{"compound": "N adatom on Mo(110)", "system": "weakest-bound N at 10.7 atoms/nm² (6/cell), most stable site, others still adsorbed", "method": "rev-vdW-DF2", "largest shift in a host atom's position caused by all nitrogen atoms in the cell [angstrom]": 0.47, "lattice distortion energy of the host per cell, induced by all N atoms together [eV]": 1.74}